Calculated properties

When a defect pair of a Ge atom occupying a Ga lattice site and a Ga vacancy in beta-gallium oxide [C2/m] (charge -1, spin 1/2, on the Ga site with 4 O at a mean 1.84 Å and the Ga site with 4 O at a mean 1.84 Å, about Cs symmetry, nucleus: Ga with 6 O at 1.91 to 2.12 Å, 2.01 Å from the atom with the most spin) is calculated with HSE06 (remark: this charge is never the stable one; the isotropic part lacks core polarization), the principal value of A(⁶⁹Ga) closest to zero is -77.8 MHz, the ⁶⁹Ga A-tensor eigenvalue of intermediate magnitude is -79.4 MHz and the largest-magnitude principal value of the ⁶⁹Ga hyperfine tensor is -80.5 MHz.
When a defect pair of a Ga vacancy and H in an interstitial position in InGaZnO4 (IGZO) [P2/m] (Ga and Zn ordered in rows, charge -1, spin 1/2, about C1 symmetry, nucleus: Zn with 4 O at 1.96 to 2.00 Å, 2.0 Å from the atom with the most spin) is calculated with r2SCAN on HSE06 geometries (remark: this charge is never the stable one; the isotropic part lacks core polarization), the ⁶⁷Zn Fermi contact parameter a is -17.4 MHz and the ⁶⁷Zn dipolar hyperfine coupling T (A∥ = a_iso + 2T) is -2.31 MHz.
When the etch step (*Si)GeCl3 + Cl2(g) → *SiCl + GeCl4(g) (Cl2 breaking the last Ge-Si back bond; once the site has reacted with 2 Cl2; Ge in place of the reacting Si atom) on dimer-reconstructed Si(100)-(2×1) surface with each dimer atom capped by one Cl (surface unit cell of 1.18 nm²) is calculated with rev-vdW-DF2//r2SCAN+rVV10 (remark: not checked against measurements; includes the strain of a crowded layer), the overall reaction energy, separated reactants to separated products is -3.41 eV.
We ran r2SCAN+rVV10//rev-vdW-DF2 on the reaction cyclo[CH2CH2CH2CH2CH]* → cyclo[CH2CH2CH2CHCH]* + H* on Ru/Si-terminated CsCl-type RuSi(110) (remark: the same calculation in rev-vdW-DF2 missed its lab check) and found that its forward barrier E_a,fwd, referenced to the adsorbed reactant is 0.59 eV.
We ran HSE06 on a Ge dangling bond (backed by two Si and one Ge) with added F near the interface of SiO2 on relaxed Si0.25Ge0.75(001) (distance from interface 1 into the Si0.25Ge0.75: 1.4 Å) (remark: one site in one model; the site was built around H, so may be tight; a lower structure may be missing; not checked against measurements) and found that its passivation energy referenced to molecular F2 (negative = exothermic, E_F at mid-gap of Si0.25Ge0.75) is -3.78 eV and its passivation reaction energy (negative if exothermic) from HF, releasing 1/2 H2 (Fermi level at mid-gap of Si0.25Ge0.75) is -0.88 eV.
We ran DD-RSH-CAM on C in an interstitial position in α-gallium nitride (remark: a lower state may be missing; this method missed its lab check) and found that its (2+/4+) CTL above the VBM is 0.72 eV, its (2+/4+) CTL below the CBM is 2.91 eV, its (1+/2+) CTL above the VBM is 2.01 eV, its (1+/2+) CTL below the CBM is 1.62 eV, its (0/1+) CTL above the VBM is 2.78 eV and its donor ionization energy (0/1+) is 0.86 eV.
When *CHC(CH)N → *CHCCH + *N on CoSi2(111) (Si-terminated) is calculated with harmonic transition-state theory on r2SCAN+rVV10//rev-vdW-DF2 (remark: the same calculation in rev-vdW-DF2 missed its lab check on barriers; the surface itself rearranges; a much lower path may exist), the 200 °C forward rate constant, log10(k/s⁻¹) is -4.9, the 300 °C forward rate constant, log10(k/s⁻¹) is -1.7, the 400 °C forward rate constant, log10(k/s⁻¹) is 0.7 and the log10 of the reverse rate coefficient in s⁻¹ per surface site at 300 °C, for unit coverages of the reacting species is 5.7.
When CF3CH2OH on an otherwise clean Cu(111) surface (molecular adsorption, coverage 1.14 nm⁻²) is calculated with r2SCAN+rVV10, the Bader charge on the adsorbate (net, positive for electron loss) is -0.03 e and the change in surface work function due to the adsorbate is -0.64 eV.
We ran rev-vdW-DF2//r2SCAN+rVV10 on the ligand transfer F* + Sn(acac)2 → acac* + SnF(acac), which hands acac to a top Al atom (originally bonded to 2 O and 2 F) on amorphous-phase Al2O3, θ(F) = 7.2 nm⁻² (surface unit cell of 1.11 nm²) (remark: r2SCAN+rVV10 missed its lab check on barriers; a higher saddle may lie on the way; one patch of a glass that a learned potential made; the surface is metastable, as it has a lower form) and found that its activation barrier relative to the adsorbed state is 0.73 eV, its transition-state energy relative to the separated reactants is -1.22 eV, its transition-state energy relative to the adsorbed products is 0.74 eV and its effective activation energy E_a,eff (largest uphill climb from any state to a later one, desorption included) is 1.26 eV.
When the H + Y system (two neutral atoms in free space) (for the lowest-energy unrestricted determinant found) is calculated with scalar-relativistic r2SCAN (remark: spin-contaminated, so the true ground state's may differ), the N_α − N_β at R = 0.35 Å is 2 and the N_α − N_β at R = 0.4 Å is 2.
We ran PBEsol + Boltzmann transport with electron-phonon scattering on B2 PdAl (remark: the same calculation in r2SCAN missed its lab check on Hall coefficients for a constant mean free path; may not be converged) and found that its weak-field ordinary Hall coefficient at 295 K is 0.211 ×10⁻¹⁰ m³/C and its 295 K carrier Hall mobility (phonon scattering only) is 2.7 cm²/(V s).
We ran r2SCAN with semicore states on a Ga atom (bonded to 4 O at 1.81 to 1.86 Å) in amorphous In-Ga oxide (In:Ga = 1:2) (defect-free, quenched sample 2) (remark: such values missed their lab check; a learned potential made the glass) and found that its ⁷¹Ga QCC (C_Q) is 12.0 MHz.